- amorphous ZrO2 film on amorphous Al2O3, Al atom (bonded to 5 O at 1.82 to 1.97 Å; 1.6 Å from the defect's centre; 0.1 Å into the amorphous ZrO2 from the interface) at an O vacancy (charge +1; spin moment 1 μB; 1.7 Å into the amorphous ZrO2 from the interface) in a stack: PBEsol ΔSCF on HSE06 geometries (remark: atoms' shifts narrowly missed their lab check; one small model of the interface; includes a wider rearrangement of the stack; the carrier is trapped on other atoms nearby; the frozen core made Al's shifts 12% off in test molecules; includes this model's interface dipole) initial-state contribution to the Al 2p core-level shift relative to the mean line position inside defect-free amorphous Al2O3 0.68 eV, final-state contribution to the Al 2p core-level shift relative to the mean line inside defect-free amorphous Al2O3 -0.34 eV
- Al2O3-on-Al0.25Ga0.75N heterostructure with (0001) substrate orientation, Al atom (bonded to 4 O at 1.71 to 1.81 Å; 2.5 Å from the defect's centre; 4.2 Å into the amorphous Al2O3 from the interface at the N face (000-1) of Al0.25Ga0.75N) at an O vacancy (charge +1; spin moment 1 μB; 3.2 Å into the amorphous Al2O3 from the interface at the N face (000-1) of Al0.25Ga0.75N) in a stack: PBEsol ΔSCF on HSE06 geometries (remark: atoms' shifts narrowly missed their lab check; one small model of the interface; the glass has partly ordered; the frozen core made Al's shifts 12% off in test molecules; includes this model's interface dipole) initial-state contribution to the Al 2p core-level shift relative to the mean line position inside defect-free Al0.25Ga0.75N 1.01 eV, contribution of final-state effects to the aluminum 2p XPS peak shift from the mean position inside the Al0.25Ga0.75N without the defect 0.52 eV
- Si3N4/Al0.25Ga0.75N (polar faces), Al atom (bonded to 3 N at 1.92 to 1.93 Å; 0.0 Å from the defect's centre; 0.7 Å into the Al0.25Ga0.75N from the interface at the metal face (0001) of Al0.25Ga0.75N) at an Al dangling bond (backed by three N) (charge 0; spin moment 1 μB; 0.7 Å into the Al0.25Ga0.75N from the interface at the metal face (0001) of Al0.25Ga0.75N) in a stack: PBEsol ΔSCF on HSE06 geometries (remark: atoms' shifts narrowly missed their lab check; one small model of the interface; the frozen core made Al's shifts 12% off in test molecules) initial-state contribution to the Al 2p core-level shift relative to the mean line position inside defect-free Al0.25Ga0.75N 0.28 eV, contribution of final-state effects to the aluminum 2p XPS peak shift from the mean position inside the Al0.25Ga0.75N without the defect -0.33 eV
- silicon-I, pair made of substitutional Al and substitutional Zn (AlSi–ZnSi), charge -1, atom: Al with 3 Si at 2.41 Å and 1 Zn at 2.75 Å, part of the defect: r2SCAN ΔSCF (remark: such values missed their lab check, which had only other elements; one k-point can split like atoms by about 0.3 eV) initial-state component of the Al 2p XPS chemical shift, referenced to aluminum substituting for silicon in the -1 charge state 1.04 eV